Simulation summary

DFT (PBEsol) predicts that a neutral Cd vacancy (V_Cd) (site 3 of 4) in Mg2Cd4SeTe5 (No. 25) (24-atom host supercell, chemical potentials taken from the elemental phases) has a defect formation enthalpy ΔHf of 2.99 eV. HSE06 hybrid DFT gives a neutral In vacancy (V_In) (site 1 of 3) in In3Al2N3As2 (No. 8) (30-atom host supercell, chemical potentials taken from the elemental phases) (remark: doubtful: it includes the strain energy of another functional's geometry) a defect formation enthalpy ΔHf of 2.17 eV. r2SCAN meta-GGA gives the neutral vacancy (V_Si) (site 5 of 7) in Si (No. 17) (72-atom host supercell, chemical potentials taken from the elemental phases) a defect formation enthalpy ΔHf of 3.79 eV. PET-OMat-S (machine-learned potential) predicts that a neutral Sc interstitial (Sc_i) in Sc4GeSe3 (No. 139) (32-atom host supercell, chemical potentials taken from the elemental phases) has a defect formation enthalpy ΔHf of 4.09 eV. r2SCAN meta-GGA predicts that a neutral Au-on-Bi antisite (Au_Bi) in AuBiAs (No. 198) (24-atom host supercell, chemical potentials taken from the elemental phases) has a defect formation enthalpy ΔHf of 0.86 eV. optB88-vdW predicts that a neutral S vacancy (V_S) (site 1 of 4) in TaNb2WS8 (No. 44) (24-atom host supercell, chemical potentials taken from the elemental phases) (remark: doubtful: it includes the strain energy of another functional's geometry) has a defect formation enthalpy ΔHf of 3.70 eV. DFT-LDA gives a neutral Au-on-Pd antisite (Au_Pd) in PdAuAg4 (No. 12) (36-atom host supercell, chemical potentials taken from the elemental phases) (remark: doubtful: it includes the strain energy of another functional's geometry) a defect formation enthalpy ΔHf of -0.05 eV. DFT (PBEsol) gives a neutral O vacancy (V_O) in CaTiO3 (No. 148) (40-atom host supercell, chemical potentials taken from the elemental phases) a defect formation enthalpy ΔHf of 5.86 eV. HSE06 hybrid DFT gives a neutral Pb vacancy (V_Pb) (site 4 of 4) in Pb7HgTe8 (No. 47) (32-atom host supercell, chemical potentials taken from the elemental phases) (remark: doubtful: it includes the strain energy of another functional's geometry) a defect formation enthalpy ΔHf of 2.44 eV. DFT (PBEsol) gives a neutral Ga-on-Ag antisite in AgGaBr2I2 (P1) (30-atom cell, from the pure elements) a defect formation enthalpy ΔHf of 0.10 eV. DFT-LDA predicts that a neutral Ga vacancy (V_Ga) (site 1 of 5) in Ga5AlAs2Sb4 (No. 6) (24-atom host supercell, chemical potentials taken from the elemental phases) (remark: doubtful: it includes the strain energy of another functional's geometry) has a defect formation enthalpy ΔHf of 2.28 eV. MACE-MPA-0 (machine-learned potential) gives a neutral Mg-on-Rh antisite (Mg_Rh) (14-fold site) in MgRh3B (No. 38) (30-atom host supercell, chemical potentials taken from the elemental phases) a defect formation enthalpy ΔHf of 0.39 eV. r2SCAN meta-GGA predicts that a neutral Ge-on-Au antisite (Ge_Au) in CaAuZn2Ge (No. 107) (25-atom host supercell, chemical potentials taken from the elemental phases) has a defect formation enthalpy ΔHf of 0.45 eV. r2SCAN+D3(BJ) predicts that a neutral Ti vacancy (V_Ti) (site 1 of 2) in NaLaTi2O6 (No. 146) (40-atom host supercell, chemical potentials taken from the elemental phases) has a defect formation enthalpy ΔHf of 16.24 eV. r2SCAN meta-GGA predicts that a neutral P vacancy (V_P) (site 1 of 4) in InGa2P2As (No. 156) (36-atom host supercell, chemical potentials taken from the elemental phases) has a defect formation enthalpy ΔHf of 3.72 eV. DFT (PBEsol) predicts that a neutral Sb-on-Ag antisite (6-fold site) in LaAg3Sb2 (P-3m1) (36-atom cell, from the pure elements) has a defect formation enthalpy ΔHf of 1.38 eV. r2SCAN+D3(BJ) predicts that a neutral As-on-Ga antisite (As_Ga) (site 4 of 4) in InGa4NAs4 (No. 8) (30-atom host supercell, chemical potentials taken from the elemental phases) (remark: doubtful) has a defect formation enthalpy ΔHf of 2.67 eV. DFT (PBEsol) predicts that a neutral Sn vacancy (V_Sn) in TiNbZnSn (No. 47) (32-atom host supercell, chemical potentials taken from the elemental phases) has a defect formation enthalpy ΔHf of 2.91 eV. r2SCAN+SOC gives a neutral Mo vacancy in Mo2RhPt (P4/mmm) (32-atom cell, from the pure elements) (remark: doubtful: it includes the strain energy of another functional's geometry) a defect formation enthalpy ΔHf of 2.15 eV. DFT (PBEsol) gives a neutral Nb-on-vanadium antisite (Nb_V) (site 1 of 4) in ZrNb3V8 (No. 156) (36-atom host supercell, chemical potentials taken from the elemental phases) a defect formation enthalpy ΔHf of 0.37 eV. MACE-MPA-0 (machine-learned potential) predicts that a neutral Ge-on-Sn antisite in SnGe2C (P-6m2) (32-atom cell, from the pure elements) has a defect formation enthalpy ΔHf of 0.27 eV. r2SCAN+rVV10 predicts that a neutral Zr vacancy (next to 5 Se and 1 Te) in a sheet of Zr2Se3Te (24-atom cell, from the pure elements) (remark: doubtful: it includes the strain energy of another functional's geometry) has a defect formation enthalpy ΔHf of 6.05 eV. DFT (PBEsol) gives a neutral Zr vacancy (V_Zr) (next to 5 Ge, 5 Ti and 5 Zr) in ordered Zr2.5Ti2.5Ge3 (No. 38) (32-atom host supercell, chemical potentials taken from the elemental phases) a defect formation enthalpy ΔHf of 3.59 eV. DFT (PBEsol) gives a neutral Ir-on-Cr antisite (Ir_Cr) in Ti2CrIr (No. 123) (32-atom host supercell, chemical potentials taken from the elemental phases) a defect formation enthalpy ΔHf of -1.92 eV.